2L-SnSe$_{2}$ (antiparallel, AbC AcB → AbC BaC sliding), biaxial strain ε = -4%, site order: bottom to top, uppercase = anion by rev-vdW-DF2 (remark: not checked against measurements; sensitive to the choice of valence shells) -> energy of a shear domain wall (Frenkel-Kontorova model) 0.753 eV/nm, energy of a tensile domain wall (Frenkel-Kontorova model) 1.278 eV/nm, width of a tensile domain wall (Frenkel-Kontorova model) 6.16 nm
2L-HfS$_{2}$ (antiparallel, AbC AcB → AbC BaC sliding), out-of-plane pressure of 8 GPa, stacking labeled bottom to top, anions in uppercase by rev-vdW-DF2 (remark: not checked against measurements; sensitive to the choice of valence shells) -> energy of a shear domain wall (Frenkel-Kontorova model) 1.408 eV/nm, energy of a tensile domain wall (Frenkel-Kontorova model) 2.188 eV/nm, width of a tensile domain wall (Frenkel-Kontorova model) 3.45 nm